First-principles data

Na3S2SbSe2 in Fmm2 / r²SCAN+rVV10 / formation energy per atom -0.94 eV/atom
At8Be3Zn in C2 / r²SCAN+rVV10 (remark: doubtful: it includes the strain energy of another functional's geometry) / formation energy per atom -0.65 eV/atom
La4PAsSb2 in P2/m / PET-OMat-S (machine-learned potential) / formation energy per atom -1.40 eV/atom
ordered Sn0.1Ge0.2Si0.7 in R3m / HSE06 (remark: doubtful: it includes the strain energy of another functional's geometry) / formation energy per atom 0.07 eV/atom